DFT results

[DFT-HSE06] Hf0.5Zr0.5O2/SiO2 on Si(001), O atom (bonded to 2 Si at 1.62 to 1.69 Å with an angle of 158°; 2.4 Å from the defect's centre; 2.2 Å into the amorphous SiO2 from the SiO2/Hf0.5Zr0.5O2 interface nearest the channel's lower face) at an O vacancy (charge 0; 0.1 Å into the amorphous Hf0.5Zr0.5O2 from the SiO2/Hf0.5Zr0.5O2 interface nearest the channel's lower face) in a stack (remark: one small model of the interface): intrinsic-atomic-orbital (IAO) charge of O (ground state) = -0.91 e
[DFT-HSE06] HfO₂/nitrided-SiO₂ gate stack on Si(001), O atom (bonded to 2 Si at 1.64 to 1.66 Å with an angle of 139°; 2.0 Å from the defect's centre; 0.1 Å into the Si from the Si/SiO2 interface at the channel's lower face) at a Si dangling bond (backed by two Si and one O) with added F (charge 0; 0.2 Å into the amorphous SiO2 from the Si/SiO2 interface at the channel's lower face) in a stack (remark: one small model of the interface): intrinsic-atomic-orbital (IAO) charge of O (ground state) = -0.88 e
[DFT-HSE06] SiO₂/4H-SiC (polar faces), O atom (bonded to 3 Si at 1.74 to 1.81 Å; 4.7 Å from the defect's centre; 5.6 Å into the amorphous SiO2 from the interface at the C face (000-1) of 4H-SiC) at an O vacancy (charge +2; 2.5 Å into the amorphous SiO2 from the interface at the C face (000-1) of 4H-SiC) in a stack (remark: one small model of the interface; atoms move off their sites): intrinsic-atomic-orbital (IAO) charge of O (ground state) = -0.85 e
[DFT-HSE06] Al₂O₃/Si(001) stack, O atom (bonded to 1 H at 0.99 Å and 2 Al at 1.78 to 1.79 Å; bonded to the added H; 2.1 Å into the amorphous Al2O3 from the interface) at interstitial H (charge +1; 1.5 Å into the amorphous Al2O3 from the interface) in a stack (remark: one small model of the interface): intrinsic-atomic-orbital (IAO) charge of O (ground state) = -0.81 e
[DFT-HSE06] amorphous SiO2 on β-Ga2O3(001), O atom (bonded to 3 Ga at 1.84 to 1.92 Å; 1.3 Å into the β-Ga2O3 from the interface) in a stack (remark: one small model of the interface): intrinsic-atomic-orbital (IAO) charge of O (ground state) = -0.75 e
[DFT-HSE06] a-Al₂O₃/a-SiO₂ stack, O atom (bonded to 1 H at 1.01 Å and 2 Al at 1.75 to 1.85 Å; bonded to the added H; 2.3 Å into the amorphous Al2O3 from the interface) at an O vacancy with added 2 H (charge +4; 2.0 Å into the amorphous Al2O3 from the interface) in a stack (remark: one small model of the interface; includes a wider rearrangement of the stack; an unsure alignment; atoms move off their sites; the passivant doesn't stay bonded at the defect): intrinsic-atomic-orbital (IAO) charge of O (ground state) = -0.79 e
[DFT-HSE06] SiO₂/Si(001) stack, added O atom (bonded to 1 H at 0.97 Å and 1 O at 1.44 Å with an angle of 102°; 2.9 Å into the amorphous SiO2 from the interface) at an O dangling bond (backed by one Si) with added OH (charge 0; 3.0 Å into the amorphous SiO2 from the interface) in a stack (remark: one small model of the interface): intrinsic-atomic-orbital (IAO) charge of O (ground state) = -0.38 e
[DFT-HSE06] a-HfO₂/a-InGaZn₄O₇ stack, O atom (bonded to 1 H at 1.02 Å, 1 Ga at 1.84 Å and 1 Hf at 2.15 Å; bonded to the added H; at the interface) at an O vacancy with added 2 H (charge +4; 1.8 Å into the amorphous HfO2 from the interface) in a stack (remark: one small model of the interface; includes a wider rearrangement of the stack; the passivant doesn't stay bonded at the defect): intrinsic-atomic-orbital (IAO) charge of O (ground state) = -0.80 e
[DFT-HSE06] a-HfO₂/a-InGaZnO₄ stack, O atom (bonded to 1 H at 0.97 Å, 1 Ga at 1.94 Å, 1 Zn at 2.06 Å and 1 In at 2.29 Å; bonded to the added H; 5.5 Å into the amorphous InGaZnO4 from the interface) at an O vacancy with added 2 H (charge +2; 5.1 Å into the amorphous InGaZnO4 from the interface) in a stack (remark: one small model of the interface; includes a wider rearrangement of the stack; the passivant doesn't stay bonded at the defect): intrinsic-atomic-orbital (IAO) charge of O (ground state) = -0.78 e
[DFT-HSE06] a-Al₂O₃/a-InGaZnO₄ stack, O atom (bonded to 1 S at 1.62 Å and 2 Al at 1.81 to 1.95 Å; bonded to the added S; 3.8 Å into the amorphous Al2O3 from the interface) at an O vacancy with added S (charge +4; 5.3 Å into the amorphous Al2O3 from the interface) in a stack (remark: one small model of the interface; includes a wider rearrangement of the stack; atoms move off their sites): intrinsic-atomic-orbital (IAO) charge of O (ground state) = -0.73 e
[DFT-HSE06] a-Al₂O₃/a-In₃GaZn₂O₈ stack, O atom (bonded to 1 Zn at 1.90 Å and 2 In at 1.99 to 2.08 Å; 2.9 Å from the defect's centre; 1.5 Å into the amorphous In3GaZn2O8 from the interface) at an O vacancy with added 2 H (charge +4; 2.3 Å into the amorphous In3GaZn2O8 from the interface) in a stack (remark: one small model of the interface; includes a wider rearrangement of the stack; an unsure alignment; the passivant doesn't stay bonded at the defect; the defect has rebonded away from its first site): intrinsic-atomic-orbital (IAO) charge of O (ground state) = -0.99 e
[DFT-HSE06] a-SiO₂/a-InGaZnO₄ stack, O atom (bonded to 1 Ga at 1.89 Å, 1 Zn at 2.07 Å and 1 In at 2.07 Å; 2.8 Å from the defect's centre; 2.5 Å into the amorphous InGaZnO4 from the interface) at an O vacancy with added N (charge -1; at the interface) in a stack (remark: one small model of the interface; includes a wider rearrangement of the stack): intrinsic-atomic-orbital (IAO) charge of O (ground state) = -0.93 e